DFT results

| Formula | Symmetry | System | Functional | Remark | Result |
|---|---|---|---|---|---|
| AuBaGe | - | (11$\bar{2}$0) thin film, about 9 Å thick (on the ordered crystal's own axes), with Sr for the outermost Ba | GGA-PBEsol | - | DOS within ~0.2 eV of E$_{F}$ 0.943 states/eV per atom |
| B2 AlNi | Pm$\bar{3}$m | Mg replacing Ni, 1 in 16 | GGA-PBEsol | - | DOS within ~0.4 eV of E$_{F}$ 0.412 states/eV per atom |
| tetragonal Fe$_{2}$MnNi$_{2}$Pd | P4/mmm | (110) face, 3.7 Å film | GGA-PBEsol | - | surface energy γ 2.29 J m-2 |
| tetragonal Co$_{3}$La$_{2}$NiSi$_{4}$ | P$\bar{4}$m2 | neutral Ni-on-Co antisite defect (site 1 of 3), 30-atom cell, from the pure elements | HSE | doubtful: it includes the strain energy of another functional's geometry | E$_{f}$ -0.86 eV |
| tetragonal AlIr$_{2}$TiY | I$\bar{4}$m2 | (100) face, 8.0 Å film | r²SCAN | - | surface energy γ 1.74 J m-2 |
| tetragonal MnSbTi | P4/nmm | - | r2SCAN+rVV10 | - | DOS within ~0.2 eV of E$_{F}$ 0.459 states/eV per atom |
| tetragonal Co$_{2}$Si$_{2}$Y | I4/mmm | (100) face, 9.6 Å film | r²SCAN | - | workfunction 4.25 eV |
| hexagonal AlB$_{2}$ | P6/mmm | (10$\bar{1}$1) face, 18.3 Å film | SCAN+rVV10 | doubtful: it includes the strain energy of another functional's geometry | surface energy γ 1.75 J m-2 |
| orthorhombic Mo$_{10}$Ta$_{2}$TiW$_{3}$ | Pmmm | - | r²SCAN | - | calculated bandgap energy 0.00 eV |
| HfTiS2Se2 | Pm | - | r²SCAN | doubtful: the gap is so narrow that the bands may be crossed or inverted | calculated bandgap energy 0.12 eV |
| Zr4TeSSe6 | Pm | - | rev-vdW-DF2 | - | formation enthalpy -1.34 eV per atom |
| rhombohedral CsO$_{2}$Tl | R$\bar{3}$m | (11$\bar{2}$0) face, 7.1 Å film | HSE | - | electron affinity χ 1.94 eV |
| monoclinic C$_{4}$Hf$_{2}$ScTa | P2/m | - | OFR2 | - | DOS within ~0.4 eV of E$_{F}$ 0.153 states/eV per atom |
| rhombohedral Au$_{3}$InMg$_{4}$ | R$\bar{3}$m | - | mBEEF | doubtful: it includes the strain energy of another functional's geometry | formation enthalpy -0.60 eV per atom |
| TaMoN | P4/nmm | Ni substituting for Mo, 1 in 8 | GGA-PBEsol | - | DOS within ~0.4 eV of E$_{F}$ 0.427 states/eV per atom |
| D024 TiPt3 | P63/mmc | (0001) surface, 4.5 Å film | GGA-PBEsol | - | DOS within ~0.2 eV of E$_{F}$ 1.222 states/eV per atom |
| tetragonal Au$_{3}$Ca$_{2}$Sr | P4/mmm | (101) face, 3.4 Å film | MS-B86bl | - | workfunction 2.94 eV |
| tetragonal CoNi$_{2}$Sb | P4/mmm | Pb replacing Sb, 1 in 8 | r²SCAN | - | a-axis lattice constant 3.660 Å; unit-cell edge length c 3.736 Å; mean distance between the dopant and its 12 nearest neighbours 2.647 Å; change in cell volume per atom 0.793 % |
| orthorhombic Pd$_{4}$Si | Fdd2 | Ga replacing Si, 1 in 6 | GGA-PBEsol | - | a-axis lattice constant 9.388 Å; length of lattice vector b 11.48 Å; unit-cell edge length c 5.445 Å; mean distance between the dopant and its 8 nearest neighbours 2.583 Å; change in cell volume per atom -1.165 % |
| 1T-SiTe$_{2}$ | - | Sb replacing Te, 1 in 36 | r2SCAN+D3(BJ) | doubtful | substitutional energy 0.75 eV |
| orthorhombic CuO$_{6}$Ta$_{2}$ | Imm2 | (100) face, 5.7 Å film | r2SCAN+D3(BJ)-ATM | - | ionization potential (IP) 6.64 eV |
| triclinic Al$_{8}$IrRh$_{2}$ | P1 | neutral Al vacancy (site 6 of 8), 33-atom cell, from the pure elements | r2SCAN+SOC | doubtful: it includes the strain energy of another functional's geometry | E$_{f}$ 1.34 eV |
| tetragonal CuGaPt$_{2}$Sr | I$\bar{4}$m2 | (100) face, 4.2 Å film | r²SCAN | - | calculated bandgap energy 0.00 eV |
| hexagonal As$_{2}$In$_{3}$P | P6$_{3}$mc | neutral As vacancy (site 1 of 2), 36-atom cell, from the pure elements | GGA-PBEsol | - | E$_{f}$ 2.19 eV |
| orthorhombic HfN$_{2}$Ti$_{2}$ | Immm | (100) face, 4.6 Å film | HSE | doubtful: it includes the strain energy of another functional's geometry | surface energy γ 2.98 J m-2 |
| monoclinic MoS$_{6}$W$_{2}$ | Cm | 2D sheet, 1 layer | r2SCAN+D3(BJ) | - | cleavage energy E$_{cl}$ 0.45 J m-2 |
| Pd5SnP | P4/mmm | Sb substituting for Sn, 1 in 4 | r2SCAN+SOC | - | DOS within ~0.4 eV of E$_{F}$ 0.417 states/eV per atom |
| triclinic CKN$_{6}$O$_{2}$ | P$\bar{1}$ | - | HSE | - | calculated largest energy gap near the Fermi level 4.427 eV; calculated highest occupied to lowest unoccupied eigenvalue gap 4.427 eV |
| OPdSc$_{3}$ | - | (100) thin film, about 9 Å thick (on the ordered crystal's own axes), with Bi for the outermost Sc | HSE | - | DOS within ~0.2 eV of E$_{F}$ 0.440 states/eV per atom |
| monoclinic ordered Zr$_{0.5}$Ti$_{0.5}$Ag$_{4}$ | C2/m | - | SevenNet-l3i5 (machine-learned potential) | - | mean atomic volume 18.2 Å3/atom |
| monoclinic STeW | Pm | 2D sheet, 1 layer | HSE06+D3 | - | calculated bandgap energy 1.78 eV |
| monoclinic Bi$_{2}$CaIn$_{3}$ | C2/c | (001) face, 13.2 Å film | HSE | doubtful: it includes the strain energy of another functional's geometry | surface energy γ 0.39 J m-2 |